Simulation summary

A neutral tellurium-on-nickel antisite defect (TeNi) in melonite (NiTe<sub>2</sub>) (27-atom cell) was studied in PW91, where its mean density of states in a window of roughly ±0.4 eV centred on E<sub>F</sub> equals 0.543 states/eV per atom.
A substitutional selenium impurity at the nitrogen site (SeN) (next to 4 Hf and 2 Zr) in ordered Hf<sub>1.5</sub>Zr<sub>1.5</sub>CN [P1] (1 in 6) was studied in DFT (LDA), where its mean density of states in a window of roughly ±0.4 eV centred on E<sub>F</sub> equals 0.498 states/eV per atom.
Within BLYP, Co<sub>2</sub>PtNi<sub>3</sub>Si<sub>6</sub> [Pm] is found to have a mean density of states in a window of roughly ±0.4 eV centred on E<sub>F</sub> of 0.277 states/eV per atom.
Within PW91, a neutral vacancy on the tantalum sublattice (VTa) (site 1 of 2) in ordered Ta<sub>0.5</sub>Nb<sub>0.5</sub>N [Cm] (24-atom cell) is found to have a mean density of states in a window of roughly ±0.4 eV centred on E<sub>F</sub> of 0.229 states/eV per atom.